When Mn substituting for Co at the Σ3 (112)[1-10] symmetric tilt grain boundary in fluorite CoSi2 (0.96 solute atoms per nm²) is calculated with r²SCAN, the nearest-neighbour Mn–Si spacing (minimum) is 2.38 angstrom, the Bader partial charge on the Mn solute is 0.07 e, the normal expansion relative to the clean grain boundary is 0.02 angstrom and the manganese solute magnetic moment is 2.13 μB.